crystal, symmetry, system, method, result
Cd2ZnTe2Se, Cmc2_1, -, r²SCAN+rVV10, avg. Bader vol. (Cd) 23.4 Å³; avg. Bader vol. (Zn) 16.0 Å³; avg. Bader vol. (Te) 42.2 Å³; avg. Bader vol. (Se) 33.4 Å³
Cu5Al2, Cccm, -, r2SCAN, "ħω_p 7.69 eV; vF,rms 9.80 ×10⁵ m/s; ρ0λ product 8.48 ×10⁻¹⁶ Ω m²; ħω_p,min 7.13 eV; maximum Drude plasma frequency 8.37 eV; product of resistivity and electron mean free path along the most favourable axis 7.25 ×10⁻¹⁶ Ω m²"
CoPtSn4, P4/mmm, -, r2SCAN, interband ε2 at 0.5 eV 42; interband ε2 at 0.75 eV 25; interband ε2 at 1 eV 25; interband ε2 at 1.25 eV 20; interband ε2 at 1.5 eV 21; interband ε2 at 2 eV 27
MgCu2-type CePt2, -, -, r2SCAN, "ħω_p 2.40 eV; vF,rms 3.29 ×10⁵ m/s; ρ0λ product 32.7 ×10⁻¹⁶ Ω m²; transport spin polarisation -65 %"
BaZn3ScGaO7, P6_3mc, -, r²SCAN + SOC, valence-band spin splitting Δv 0.00 meV; magnitude of the conduction-band spin splitting 0.00 meV
C10H12O4S, P2_1, -, r²SCAN+rVV10, n(S 3p) per atom summed over filled states 1.7; occupied S 3p band center relative to the valence band maximum -6.33 eV
La2MgRh3Ga4, P-4m2, -, r2SCAN, G 16.3 GPa; tensile modulus 46.5 GPa; ν 0.42; ρ 7.55 g/cm^3; incompressibility K 100 GPa; universal anisotropy 5.7
Y3IrPt2Zn3, P-62m, -, r2SCAN, CIELAB lightness 76; CIE a* 9; CIELAB b* 6; C*ab 11
Ba2FeRhO6, Fm-3m, -, r²SCAN+U, avg. Bader vol. (Ba) 20.4 Å³; avg. Bader vol. (Fe) 7.6 Å³; avg. Bader vol. (Rh) 10.1 Å³; avg. Bader vol. (O) 11.7 Å³
La5MgCu4, P4/mmm, -, r2SCAN, hyperbolic bandwidth 0.00 eV; absorptive part ε2 of the interband dielectric function averaged from 800 to 2500 nm 26
RhSnS, P21/c, -, r2SCAN, hole mass 13° off [10−1] 0.40 m₀; hole effective mass along [010] 0.41 m₀; hole mass 13° off [101] 0.48 m₀
ordered ScHf0.5Zr0.5P2, P2/m, -, r2SCAN, electric field gradient Vzz at Hf -2.58 ×10²¹ V/m²; EFG asymmetry (Hf) 0.17; modulus of the hafnium nuclear quadrupole coupling e²Qq/h 210 MHz; highest ν_NQR(Hf) 44.9 MHz; electric field gradient Vzz at Zr -1.06 ×10²¹ V/m²; EFG asymmetry (Zr) 0.19
Ni3Ge2, Pnma, -, r2SCAN, Ni 3d contribution to N(EF) in states per eV per Ni atom 0.65; Ge 4s contribution to N(EF) in states per eV per Ge atom 0.045; Ge 4p contribution to N(EF) in states per eV per Ge atom 0.33
LiSr2InI6, R3, -, r²SCAN+rVV10, average Bader charge of Li 0.91 e; average Bader charge of Sr 1.55 e; average Bader charge of In 0.62 e; average Bader charge of I -0.77 e
Sr2Al7Sn, P-4m2, 119Sn Mössbauer spectroscopy, r2SCAN, Sn isomer shift δ (vs. CaSnO3 or SnO2) 2.08 mm/s; Mössbauer quadrupole splitting of tin 0.99 mm/s; electric field gradient Vzz at Sn -12.0 ×10²¹ V/m²; EFG asymmetry (Sn) 0.00
La4MgIn3, I4/mmm, -, r2SCAN, n(La 5d) per atom summed over filled states 2.3; EF-referenced center of mass of the occupied La 5d partial DOS -1.49 eV; n(La 4f) per atom summed over filled states 0.1; EF-referenced center of mass of the occupied La 4f partial DOS -0.83 eV; n(In 5s) per atom summed over filled states 1.2; EF-referenced center of mass of the occupied In 5s partial DOS -5.28 eV
PdAuAl, P-62m, -, r2SCAN, absorption cross section per unit volume of a small sphere in water from 400 to 700 nm 15 μm²/μm³; absorption cross section per unit volume of a small sphere in water from 700 to 1350 nm 5.0 μm²/μm³
Ca6PN, C2/m, -, r²SCAN+rVV10, average Bader charge of Ca 0.87 e; average Bader charge of P -2.31 e; average Bader charge of N -2.14 e
NiV5(PO4)6, P1, -, r²SCAN+U, mean atomic volume 12 Å³/atom
NiPSe, Pmn21, -, r2SCAN, real dielectric function ε1(633 nm) 8.9; imaginary part of the relative permittivity at 633 nm 15
AgMnTe3, R-3, -, r²SCAN+rVV10, electric field gradient Vzz at Te -18.9 ×10²¹ V/m²; EFG asymmetry (Te) 0.57
Ti2Mn2CoRhGe2, P-4m2, -, r2SCAN, mean atomic volume 13 Å³/atom
AgAu4Zn10, R-3m, -, r2SCAN, Ag 4d contribution to N(EF) in states per eV per Ag atom 0.031; Au 5d contribution to N(EF) in states per eV per Au atom 0.048; Zn 3d contribution to N(EF) in states per eV per Zn atom 0.005
La2Pd3Ge, Fmmm, -, r2SCAN, real dielectric function ε1(633 nm) -1.7; imaginary part of the relative permittivity at 633 nm 14